{"formula": "4H-SiC", "case": "C–Cl defect pair (CSi–ClC), 4H, q = +3, Cs symmetry", "xc": "RPBE at r2SCAN's lattice", "⟨d(C–C)⟩ over 3 C neighbors of the defect C [Å]": 1.528}